Calculated properties

| Crystal | Space group | Case | Functional | Remark | Result |
|---|---|---|---|---|---|
| Zn3CdTa2N6 | C2 | - | PBEsol | - | transverse acoustic velocity v_T in polycrystalline form 2.111 km s⁻¹; θ_D from elastic constants 309.3 K |
| TiNi2Te3 | P21/m | neutral Te vacancy (next to 3 Ni and 1 Ti), 24-atom cell | HSE06 | - | density of states N(E) averaged over approximately E_F ± 0.4 eV 0.466 states/eV per atom |
| Hf3PdNiAuAl3 | P3 | H_i^{×} center, 27-atom cell, from the pure elements | rMS-RPBEl | doubtful: it includes the strain energy of another functional's geometry | ΔE_f 0.26 eV |
| Pd8Cu3 | C2/m | - | HSE06 | - | density of states N(E) averaged over approximately E_F ± 0.4 eV 0.751 states/eV per atom |
| Sc2NbZn(110) surface | P4/mmm | 8.7 Å film | HSE03 | - | theoretical VBM–CBM gap 0.00 eV |
| In2Al3GaSe6 | Cm | - | PET-OMAD-S+D3(BJ) (machine-learned potential) | - | Voigt–Reuss–Hill shear modulus 17.32 GPa; Young's modulus (Voigt–Reuss–Hill average) 44.07 GPa; highest Γ-point phonon frequency of the simulation cell 391.3 1/cm; mixing enthalpy with respect to C2/m InGa2Se3 and C2/m InAl2Se3 -8.142 meV/atom; Hill-averaged Poisson ratio 0.272 |
| Au2In | Cmc21 | Cd_In center, 1 in 12 | HISS | - | density of states N(E) averaged over approximately E_F ± 0.4 eV 0.227 states/eV per atom |
| MoO2Cl2 | Cc | two-dimensional (2D) nanosheet, 1 layer | r2SCAN+rVV10 | - | conduction band minimum below the vacuum level 5.91 eV |
| MgCN2 | Pnma | - | PET-MAD-S 1.6 (machine-learned potential) | - | V/N 10.6 Å³ per atom |
| Hf3TiZr4O4 | P3m1 | - | PBEsol+U | doubtful: it includes the strain energy of another functional's geometry | mixing enthalpy with respect to P3m1 HfZrO and P3m1 TiZrO 0.941 meV/atom |
| Sn2Te3 | R-3m | v_Te^{×} center (3-fold site), 35-atom cell, Sn-rich | r2SCAN+rVV10 | - | ΔE_f 0.70 eV |
| CsCl-type YbZn | - | Al_Zn center, 1 in 16 | PET-OMat-S (machine-learned potential) | - | energy of substitution -0.12 eV |